Simulation summary

amorphous oxide of In and Zn in the atomic ratio 1:1, Zn atom (bonded to 4 O at 1.92 to 1.98 Å), quenched, defect-free, sample ID 2 / r²SCAN with semicore states (remark: such values missed their lab check; a learned potential made the glass) / quadrupole coupling C_Q of ⁶⁷Zn: 19.3 MHz
densified amorphous SiO2, reaction Si-O + H2O → Si-OH + H-O of one molecule with one Si-O bond, at one 1.62 Å bond picked for a low transition state, with the attacked Si bonded to 4 O, and the leaving O to 2 Si at an angle of 138° to the bond / transition-state theory on r²SCAN+rVV10 (remark: not checked against measurements; the glass is a bond-switching model; no tunnelling or back reaction) / log10 of the prefactor in s⁻¹ (including the zero-point term, 900 °C): 13.7
gas-phase dissociative ionization e⁻ + ScCl2(OMe) → ScCl2⁺ + OCH3 + 2 e⁻ / B2GP-PLYP-D3(BJ)//ωB97X-D3(BJ) (remark: not checked against measurements) / thermochemical threshold energy at 0 K: 12.31 eV
CH3C(O)NCH2 adsorbed on the Cu(111) surface / rev-vdW-DF2 (remark: this method missed its lab check) / adsorption energy (negative if bound): -1.32 eV / formation energy (against CH4(g), NH3(g), H2O(g) and H2(g)): 3.63 eV
Si-terminated fluorite CoSi2(111) / 7 atomic planes of Ta-terminated rock-salt TaN(111) / Si-terminated fluorite CoSi2(111) junction, bottom-to-top order, 9:13:9 commensurate interface supercell (surface cells per layer), max. strain 0.4%, layer-to-layer twist of close-packed rows 14°, then 14°, top and bottom electrodes aligned / PBEsol + Landauer transport (remark: the same calculation in r2SCAN missed its lab check on sharp joins of pure metals; an idealized interface; a lower structure may exist) / specific resistance: 5.43 fΩ m² / mean electron reflection probability: 82.0 % / Landauer conductance per area: 0.1510 ×10¹⁵ S/m²
the reaction CH3CHCH2* → CH2CHCH2* + H* on Si-terminated IrSi(011) (axes b < a < c) / harmonic transition-state theory on r²SCAN+rVV10//rev-vdW-DF2 (remark: the same calculation in rev-vdW-DF2 missed its lab check on barriers) / log10 of the forward rate constant in s⁻¹ (200 °C): 6.5 / log10 of the forward rate constant in s⁻¹ (300 °C): 7.7 / log10 of the forward rate constant in s⁻¹ (400 °C): 8.6 / log10 of the backward rate constant in s⁻¹ (300 °C, per site at unit coverages): 4.0 / log10 of the reaction probability per collision from the gas (300 °C): 0.0
polar orthorhombic (Pca21) ZrO2 with In on 12.5% of the cation sites and compensating vacancies on 3.12% of the O sites, stress-free, one quasi-random Zr28In4O62 cell, uniform polarization reversal with the polar and spacer layers swapping roles / r2SCAN meta-GGA (remark: the same calculation in r2SCAN+rVV10 missed its lab check; real films switch at far lower fields) / intrinsic coercive field from the path's steepest slope (forward): 6.7 MV/cm / intrinsic coercive field from the path's steepest slope (backward): 6.7 MV/cm
BaPt2Cd4 in P42/mnm, r2SCAN structure / r²SCAN + spin-orbit coupling / ballistic conductance per area (across the (001) plane): 0.465 ×10¹⁵ S/m² / ballistic conductance per area (across the (100) plane): 0.328 ×10¹⁵ S/m² / ballistic conductance per area (across the (110) plane): 0.339 ×10¹⁵ S/m² / ballistic conductance per area (across the (101) plane): 0.462 ×10¹⁵ S/m² / ballistic conductance per area (across the (111) plane): 0.452 ×10¹⁵ S/m²
Si2N2O (amorphous), reaction Si-O + H2O → Si-OH + H-O of one molecule with one Si-O bond, avg. over 3 typical bond sites / r²SCAN on r²SCAN+rVV10 geometries (remark: barely checked against measurements; a learned potential made the glass; probably about 0.2 eV too low, to judge by coupled cluster on molecules; at some sites the attacked bond doesn't fully break) / transition-state energy (relative to the free gas and the empty glass): 2.50 eV
amorphous HfO2 between TaN(001) electrodes, mean line of the regular O atoms 3 to 5.5 Å from the metal in the amorphous HfO2 in a stack / LAK ΔSCF on r²SCAN geometries (remark: one small model of the interface; the oxide's binding energies are probably too high) / core-level O 1s binding energy (from the Fermi level, calibrated to one measured line): 531.47 eV
gaseous AlMe(NMe2), name: (dimethylamido)(methyl)aluminium / ωB97X-D3(BJ) / Al-C distance (center to ligand): 1.972 Å / Al-N distance: 1.788 Å / C-Al-N angle: 117 degrees
Si(111):H with one H per top Si, etch step (*Si)GeI3 + H(g) → *Si• + GeHI3(g) (H• breaking the last Ge-Si back bond, from the Ge side), 1.15 nm² surface cell / HSE06-D3(BJ)//r²SCAN+rVV10 (remark: not checked against measurements) / adsorption energy before reaction (negative if bound): -0.02 eV / reaction energy (from the separated reactants to the separated products): -0.09 eV
monoclinic HfO2 in P21/c, interstitial Ag / HSE06 hybrid DFT (remark: this charge state isn't settled) / distance from the Ag atom to its nearest neighbour, O (charge -2): 2.21 Å / distance from the Ag atom to its nearest neighbour, O (charge -3): 2.23 Å
La-doped rutile TiO2 with 2 La replacing Ti and 2 interstitial Li per 8 formula units, lowest arrangement found, stress-free, space group Ima2, the ideal rutile cell's axes a ≤ b / DFT-LDA (remark: the same calculation in r2SCAN+rVV10 missed its lab check; the cell is polar, so this may be a frozen ferroelectric's response; undoped rutile TiO2 comes out much too soft) / soft-mode frequency along a: 52 cm-1 / soft-mode frequency along b: 52 cm-1 / soft-mode frequency along c: 159 cm-1 / soft-mode share of the ionic permittivity along a: 0.28 / soft-mode share of the ionic permittivity along b: 0.28 / soft-mode share of the ionic permittivity along c: 0.12
vacancy-compensated In-doped Pca2₁ HfO2, In on 12.5% of cation sites and vacancies on 3.12% of O sites, zero pressure, one Hf28In4O62 SQS / DFT-LDA (remark: not checked against measurements) / mean optical permittivity: 5.08
bond-breaking step that turns adsorbed SiH2F into adsorbed SiHF plus hydrogen adatom on Co/Si-terminated CoSi(100) / harmonic transition-state theory on r²SCAN+rVV10//rev-vdW-DF2 (remark: the same calculation in rev-vdW-DF2 missed its lab check on barriers; the slab's lower magnetic state isn't used) / log10 of the forward rate constant in s⁻¹ (200 °C): 10.9 / log10 of the forward rate constant in s⁻¹ (300 °C): 11.3 / log10 of the forward rate constant in s⁻¹ (400 °C): 11.6 / log10 of the backward rate constant in s⁻¹ (300 °C, per site at unit coverages): 12.8